crystal & case & functional & remark & ΔBE(Zn 2p) relative to the Zn mean in the defect-free film [eV] \\
\hline
a-InGaZnO₄ at a low density of 5.24 g/cm³ & Zn atom (with a share of the trapped electrons; neighbours O at 1.95 and 2.18 Å; H at 1.97 Å; nearest metal In at 2.61 Å; 1.47 Å from the defect) at an O vacancy holding one H (charge -1; as H on metal; the missing O was bonded to 1 In, 1 Ga and 1 Zn; nearest metals Zn at 1.5 Å, Ga at 1.9 Å, In at 2.2 Å, Zn at 2.7 Å and In at 3.1 Å) & HSE06 ΔSCF on r2SCAN geometries & not checked against measurements; a learned potential made the glass; metals trap two of the electrons, and in HSE06 such forms are almost never as stable as charge +1; without the cell's charged background, about 0.2 eV higher per unit of positive charge & 0.61 \\